[r2SCAN] In2WN2 (P63/mmc, #194): V/N = 15.4 Å3/atom
[r2SCAN+DMFT at 600 K with a fixed double counting] Fe4Co3Ni (Im-3m, #229), double counting: fixed, bands: r2scan, kelvin: 600: magnetic-ion contribution to the states at the poorer edge of the DMFT gap (0 if there is no gap or a wide band sets it) = 0.00 %, average long-lived magnetic moment of the Fe atoms from DMFT = 2.38 Bohr magnetons
[r2SCAN] RaCdO2 (I4/mcm, #140): shear modulus G = 33 GPa, E = 86 GPa
[r2SCAN+U] Sr2MnTc3O9 (Pnma, #62): formation energy from the elements = -2.26 eV atom⁻¹
[r2SCAN] Sc2AlN3 (Pmn21, #31): V/N = 11.1 Å3/atom
[r2SCAN] CdSnBr6 (R-3, #148): V/N = 30.1 Å3/atom
[r2SCAN] MgAlGeN3 (Pna21, #33): D_calc = 4.08 g/cm^3, energy relative to the most stable decomposition products = 13 meV per atom, atomisation energy per atom = 4.95 eV atom⁻¹
[r2SCAN+U] ZrV2O6 (I4/mmm, #139): V/N = 13.0 Å3/atom
[r2SCAN+rVV10] BiInSe3 (P1), no spin: V/N = 27.8 Å3/atom
[r2SCAN+U] CoScZrO5 (Pbca, #61): D_calc = 5.40 g/cm^3, energy relative to the most stable decomposition products = 39 meV per atom
[r2SCAN+rVV10] AgSbSe (P-3m1): formation energy from the elements = -0.10 eV atom⁻¹
[r2SCAN+rVV10] VMoS4F (P1, #1) (remark: the magnetic order is undecided): maximum local magnetic moment = 1.60 Bohr magnetons, saturation magnetic polarisation Js = 0.07 T, spin polarization ratio at the Fermi energy (absolute value) = 33 %
[r2SCAN+rVV10] B6S (Pmna): formation energy from the elements = -0.32 eV atom⁻¹
[r2SCAN] trimanganese silicide (Fm-3m, #225): shear modulus G = 81 GPa, E = 213 GPa
[r2SCAN] CsHgF2 (I-4m2): total magnetic moment per atom = 0.00 μ_B/atom
[r2SCAN] Ru7C (P-6m2, #187), no spin: formation energy from the elements = 0.15 eV atom⁻¹